{"formula": "SrPdP", "sg": "P63/mmc", "xc": "DFT-HSE06", "density of states within about 0.2 eV of the Fermi level [states/eV per atom]": 0.296}
{"formula": "KNa2Bi", "sg": "Fm-3m", "xc": "DFT-PBEsol", "computed band gap [eV]": 0.00}